Q: What does DFT (r2SCAN) give for Sc6GeSe5 (C2/m)?
A: The crystallographic density Dx is 4.96 g cm⁻³, the energy relative to the most stable decomposition products is 0 meV per atom, the cohesive energy is 5.11 eV/atom and the density of states at the Fermi level is 0.51 per eV per atom.